Computed values

1. orthorhombic In3AlN4 (space group Pmc21, orthorhombic): PBE ρ_calc 6.134 g cm⁻³, mean nearest-neighbour distance 2.041 angstrom, a-axis lattice constant 3.438 angstrom, unit cell dimension b 12.03 angstrom, unit-cell parameter c 5.597 angstrom, average distance between In and its 4 nearest neighbours 2.172 angstrom
2. Pt4Si3Ge (space group Pm): PBE ρ_calc 12.32 g cm⁻³, mean nearest-neighbour distance 2.452 angstrom, a-axis lattice constant 5.715 angstrom, unit cell dimension b 3.646 angstrom, unit-cell parameter c 6.063 angstrom, conventional unit-cell parameter β 90.16 deg